First-principles data

Task: estimate the r2SCAN result for BCoInNi2 (P4/mmm, no. 123).
Answer: free-carrier plasma energy without interband screening 3.32 eV, unscreened plasma energy (minimum over polarisation directions) 2.55 eV, position of the lowest plasmon resonance 15.42 eV, plasmonic figure of merit −ε′/ε″ at 633 nm 0.12, absorptance averaged over the solar spectrum in the opaque limit 46 % and VLT (10 nm film) 33 %

Q: What does r²SCAN+U give for Cu8O7 (I-4m2, no. 119)?
A: The net magnetization is 0.00 μ_B/atom.